First-principles data

HfO₂ (polar orthorhombic Pca2₁) doped with Al on 6.25% of the cation sublattice and charge-balanced by vacancies on 1.56% of O sites, (111) layer strained biaxially by +1%, random alloy modelled by a single Hf₃₀Al₂O₆₃ SQS, no domain walls, long axis as 1 and polarization direction as 3, fluorite taken as the nonpolar reference by r2SCAN meta-GGA (remark: not checked against measurements) → piezoelectric constant d33,f of a clamped film (along its normal) -2.04 pm/V
splitting of the B–O bond of B(OH)F-OSi(OH)₃ (a molecular model of borosilicate glass) on reaction with HF in water, explicit solvation by 3 further H2O, 1 mol dm⁻³ etchant, by an associative mechanism by DLPNO-CCSD(T)/CBS//B3LYP-D4 plus ωB97M-V/SMD solvation (remark: this method missed its lab check; in ωB97M-V/SMD it lies below a neighboring minimum, so is no barrier from that side) → Gibbs energy of the second transition state relative to the separated reactants (H transfer, 25 °C) 13.4 kJ/mol
wurtzite aluminum nitride, C(Al) by HSE06 hybrid DFT (remark: a charge may not be stable; this method missed its lab check on levels) → zero phonon line (hole capture at charge 0) 3.95 eV, relaxation energy (hole capture at charge 0) 1.41 eV, mean phonon energy (hole capture at charge 0) 76 meV, lower bound on the Huang Rhys factor (hole capture at charge 0) 18.6, classical barrier to nonradiative capture (hole capture at charge 0) 1.15 eV, emission peak if radiative (hole capture at charge 0) 2.54 eV
InGaZnO4 in P2/m, N on O's site next to Zn on Ga's site, Ga and Zn ordered in rows, charge +3, spin 1/2, on the O site with 1 Ga and 3 In at a mean 2.15 Å, about C1 symmetry, nucleus: O with 1 N at 1.35 Å and 3 Zn at 2.07 to 2.19 Å, 1.35 Å from the atom with the most spin by r2SCAN on HSE06 geometries (remark: in a test radical the isotropic part was over 25% off the all-electron value) → isotropic ¹⁷O hyperfine coupling a -22.1 MHz, axial ¹⁷O hyperfine coupling b (A∥ = a + 2b) -22.6 MHz
a-InGaZnO (In:Ga:Zn = 4:2:3), O atom (bonded to 2 In, 1 Ga and 1 Zn; 3.70 Å from the defect) at interstitial H (charge -1; as a hydroxyl; nearest metals Zn at 2.5 Å, In at 2.5 Å, In at 2.5 Å, In at 2.7 Å and Zn at 2.9 Å) by r2SCAN meta-GGA (remark: such values missed their lab check; a learned potential made the glass; it may ionize in a larger cell; metals trap two of the electrons, and in HSE06 such forms are almost never as stable as charge +1) → quadrupole coupling C_Q of ¹⁷O 1.75 MHz, field-gradient asymmetry η 0.59
the reaction CHCCH* → CHC* + CH* on Rh(111) by optB88-vdW//rev-vdW-DF2 (remark: the same calculation in rev-vdW-DF2 missed its lab check) → activation barrier from the adsorbed reactant 1.35 eV
thermal ALD of TiAl on Al-terminated γ-TiAl(110) from Ti(N(CH3)2)4, then Al(C2H5)3, doses: 10 Pa for 2 s then 100 Pa for 10 s, with 5 s purges by a mean-field microkinetic model on rev-vdW-DF2 (worse than guessing on published processes) (remark: this model missed its lab check; the model has no sink for the precursor's carbon, so any that stays limits growth; saturation is unsure, as dense layers rebuild the surface; no growth of TiAl, with solid TiC favoured; that may be false, as this functional puts deposition too far uphill) → net Al growth per cycle (100 °C) 0.00 atoms/nm², net Ti growth per cycle (100 °C) 0.00 atoms/nm²
free pair of neutral potassium and thallium atoms, lowest electronic state found, relative to the separated-atom limit by scalar-relativistic CCSD(T) (remark: not checked against measurements) → interaction energy (0.4 Å apart) 4135.6 eV, interaction energy (0.45 Å apart) 2936.7 eV, interaction energy (0.5 Å apart) 2143.2 eV, interaction energy (0.6 Å apart) 1222.5 eV, interaction energy (0.7 Å apart) 721.4 eV, interaction energy (0.8 Å apart) 436.8 eV
half-OH, half-H terminated Si(100)-(2×1) surface (one of each per dimer, every OH on the same side of the row) with F in place of 1.7 OH per nm², surface unit cell of 1.18 nm² by r2SCAN+rVV10 (remark: this method missed its lab check on level shifts) → shift of the vacuum level from the unmodified surface (against the potential deep in the slab) 0.49 eV
stack of monoclinic ZrO2(010) between TiN(001) electrodes with 5.5 more O per nm², interface no. 2 by HSE06 hybrid DFT (remark: one small model of the interface; this method failed its lab check) → electron barrier from the Fermi level to the oxide's CBM 1.81 eV
tungsten (W) in Im-3m, #229, O interstitial at the (112) CTB by PBEsol on r2SCAN geometries (remark: not checked against measurements; may not be converged with the cell's size) → segregation energy (on the lowest site in the fault, negative if bound) -1.679 eV
aqueous-phase ligand exchange [Co(NO₃)(H₂O)₅]⁺ + NO₃⁻ → [Co(NO₃)₂(H₂O)₃] + 2 H₂O, ligand, in any protonation state: nitrate by r2SCAN-D4/SMD//B3LYP-D4 with no outer waters (remark: the same calculation in ωB97M-V/SMD missed its lab check; the method's mean absolute error on like measurements is 8.8 log units) → log10 of the binding constant at 25 °C 1.9
(0001)-oriented α-Al₂O₃ with 10.2 HF/nm² adsorbed on a previously adsorbate-free surface, removal of one surface atom as AlF3(g), surface unit cell of 1.37 nm² by RPBE//r2SCAN+rVV10 (remark: not checked against measurements; a rebuilt layer, which a real surface needn't reach; an upper bound) → removal energy (at the easiest site found, with any ligands taken from the surface) 1.91 eV
Mo2N (fcc metal with ordered N in half of its octahedral holes)(001) / fcc Ir(111) junction, bottom layer named first, 6:17 surface-cell coincidence, residual strain ≤ 1.6%, close-packed rows at 4° to those of the preceding crystal by r2SCAN meta-GGA (remark: an idealized interface; a lower structure may exist) → net Bader charge per area of the lower Mo2N 4.1 e/nm², net Bader charge per area of the upper Ir -4.1 e/nm²
SiFI adsorbed on Si-terminated NiSi2(111) by rev-vdW-DF2 (remark: some starts fell apart, so it may be short-lived) → net Bader charge on the adsorbate -0.11 e, work function change on adsorption (one adsorbate per 1.15 nm²) 0.27 eV, highest harmonic wavenumber of the adsorbate 790 cm-1
rearranged, initially bare monoclinic HfO₂(001) surface in which 2.8 O atoms per nm² have each been replaced by 2 Cl, reaction O(surface) + Cl2(g) → 2 Cl(surface) + 1/2 O2(g), surface unit cell of 1.05 nm² by rev-vdW-DF2//r2SCAN+rVV10 (remark: not checked against measurements; a rebuilt layer, which a real surface needn't reach) → mean reaction energy (from zero up to this coverage) -1.03 eV
2,2,6,6-tetramethyl-3,5-heptanedione (enol) adsorbed on Ru(0001), with a full layer of H in fcc hollows, coverage 0.63 per nm², intact by rev-vdW-DF2 (remark: not checked against measurements) → adsorption energy (negative if bound) -0.66 eV
ruthenium aluminide (RuAl) in Pm-3m, #221, Sn(Ru) by r2SCAN + defect scattering theory (remark: not checked against measurements) → residual resistivity in the dilute limit 7.12 μΩ cm per at.%
cubic yttria, Oᵢ-Oᵢ, ground-state configuration in each charge state by DD-r2SCAN (remark: not checked against measurements) → relaxation volume (charge 0) 14.2 Å³, slope of the formation energy with tensile biaxial strain in the (001) plane (charge 0, minimum over orientations) -170 meV/%, slope of the formation energy with tensile biaxial strain in the (001) plane (charge 0, maximum over orientations) -123 meV/%, slope of the formation energy with tensile strain under uniaxial stress along [110] (charge 0, minimum over orientations) -135 meV/%, slope of the formation energy with tensile strain under uniaxial stress along [110] (charge 0, maximum over orientations) 0 meV/%
ferroelectric LiNbO3 in R3c, interstitial H by HSE06 hybrid DFT (remark: a lower state may be missing; not checked against measurements) → zero phonon line (hole capture at charge 0) 4.51 eV, relaxation energy (hole capture at charge 0) 0.87 eV, mean phonon energy (hole capture at charge 0) 93 meV, lower bound on the Huang Rhys factor (hole capture at charge 0) 9.3, classical barrier to nonradiative capture (hole capture at charge 0) 3.82 eV, emission peak if radiative (hole capture at charge 0) 3.64 eV
stepped Ir(211) slab with one O-for-Ir substitution in its topmost atomic plane, oxygen relaxes away from the ideal site by BEEF-vdW on rescaled rev-vdW-DF2 geometries (remark: the same calculation in rev-vdW-DF2 missed its lab check on pure metals) → substitution energy (O taken from gaseous H2O minus H2, Ir returned to solid Ir) 0.61 eV, segregation energy (from the like site 4.6 Å deep, negative if this site is favored) -3.59 eV
disilicon dinitride oxide (Si₂ON₂) in Cmc2₁, #36, Ce(Si) by r2SCAN with HSE06 band edges (remark: less sure for a partly filled d or f shell; the host's gap may be too narrow; not checked against measurements) → transition level above valence band (0/-1) 3.78 eV, transition level below conduction band (0/-1) 2.83 eV
gaseous RhH(PF3)2, name: hydridobis(trifluorophosphine)rhodium by B2GP-PLYP-D3(BJ)//ωB97X-D3(BJ) (remark: not checked against measurements) → vertical ionization energy 9.13 eV, adiabatic ionization energy 8.19 eV, vertical electron affinity 1.27 eV, adiabatic electron affinity 1.83 eV, anion vertical detachment energy 2.49 eV
Al(CH3CH(CH2)CH3)(Me-amd) adsorbed on Al/Co-terminated CoAl(110), Me-amd: N,N'-dimethylacetamidinate by rev-vdW-DF2 (remark: this method missed its lab check) → formation energy (against Al(s), CH4(g), NH3(g) and H2(g)) 3.81 eV